Simulation summary

At the HSE06 hybrid DFT level, Zn₄SiGeO₈ (F-43m) shows a calculated band gap of 3.94 eV. At the PET-OMat-S (machine-learned potential) level, ScRhPdCd intermetallic (F-43m) (remark: without LO-TO splitting) shows a top optical phonon of 201 cm-1. According to HSE06 hybrid DFT, Nb2Pd (Fmmm) has a density of states within about 0.2 eV of the Fermi level of 0.547 states/eV per atom and a mean Fermi velocity of 6.253 10⁵ m/s. According to PET-OMAD-S (machine-learned potential), AlB₄N₅ (I-4m2) (biaxially strained by -1.5% in the (001) plane) has a volume of 6.5 Å³/atom.